Calculated properties

1. zircon-type titanium orthosilicate, no spin: r2SCAN+rVV10 volume 10 Å³/atom
2. CdMnO3 [Pnma]: PBE volume 10 Å³/atom
3. CrCu2NaCl6 [R-3]: PBE magnetic moment 0.3 μB/atom
4. Ag2K3O4 [C2/m]: r2SCAN magnetic moment 0.0 μB/atom
5. SrBrCl [Pnma]: r2SCAN+rVV10 formation energy -2.6 eV/atom
6. Ni5La2C3 [P4/mbm], no spin: r2SCAN density 7.32 g/cm³, cohesive energy 5.72 eV/atom, states at Fermi level 0.23 per eV per atom
7. SeIBr [Pna21]: HSE06 computed band gap 1.8 eV
8. Na2CoO3 [Fddd]: r2SCAN formation energy -1.5 eV/atom
9. Na5CsP2 [P3m1]: r2SCAN density 2.24 g/cm³, energy above competing phases 33 meV/atom, cohesive energy 2.02 eV/atom
10. 1T-zirconium disulfide [P-3m1]: HSE06 computed least direct gap 2.59 eV
11. Ga3S3Br2Cl [P21]: PBE volume 36 Å³/atom
12. Cu3KSi4O12 [C2/m]: r2SCAN (remark: the magnetic order is undecided) magnetic moment 0.2 μB/atom